Computed values

| formula | symmetry | system | theory | enthalpy of formation [eV atom⁻¹] | experiment |
|---|---|---|---|---|---|
| triclinic Ni2WAl | P-1, no. 2 | - | r2SCAN | -0.3 | - |
| monoclinic Sr2Lu2O5 | P2/c, no. 13 | - | r2SCAN | -3.4 | - |
| monoclinic Fe2Co2B | C2/m, no. 12 | - | r2SCAN | -0.2 | - |
| monoclinic CaMn2GeN4 | Pc, no. 7 | - | r2SCAN | -0.5 | - |
| trigonal Pd4Cu5 | P-3m1, no. 164 | spin-paired calculation | r2SCAN | -0.1 | - |
| CrGe4 | C2 | - | r2SCAN | 0.3 | - |
| cubic Mo3Mn | Pm-3n, no. 223 | - | r2SCAN | 0.1 | - |
| antifluorite potassium oxide | - | - | r2SCAN | -1.2 | formation enthalpy -86.4 kcal/mol, or -1.25 eV/atom (anti-fluorite, 298 K) |